Formula & Symmetry & Theory & Polycrystalline shear wave velocity [km/s] & θ$_D$ from the mean sound velocity [K] \\
\hline
Cs$_2$PbZn$_2$S$_4$ & C2/m, no. 12 & r2SCAN meta-GGA & 1.924 & 209.8 \\
Ba$_4$SnGeSeS$_7$ & P1, no. 1 & HSE06 hybrid DFT & 1.776 & 189.6 \\
Zn$_2$Hg$_2$SSe$_2$Te & Pmm2, no. 25 & Stillinger-Weber (force field) & 1.900 & 214.4 \\
Cs2PtS2 & Immm & GGA-PBEsol & 1.673 & 183.3 \\
ScAgHfS$_4$ & Imma, no. 74 & GGA-PBEsol & 2.230 & 270.3 \\
Ga$_4$AlP$_4$As & I$\bar{4}$m2, no. 119 & GGA-PBEsol & 3.489 & 420.2 \\
KNaCu$_2$TeSe & C2/m, no. 12 & PET-OMAD-S+D3(BJ) (machine-learned potential) & 2.353 & 278.3 \\
Lu$_2$Nb$_2$S$_3$O$_5$ & P1, no. 1 & GGA-PBEsol & 2.600 & 349.0 \\